DFT results

Compound & Symmetry & Theory & Remark & Alloy formation enthalpy from the I4/mmm parent compounds CsAuBr3 and CsAuI3 [meV per atom] \\
\hline
orthorhombic CsAuIBr2 & #69 & DFT (r2SCAN) & doubtful: it includes the strain energy of another functional's geometry & 0.817 \\
orthorhombic Cs2Au2I5Br & #42 & PBE+D3(BJ) & doubtful: it includes the strain energy of another functional's geometry & 3.158 \\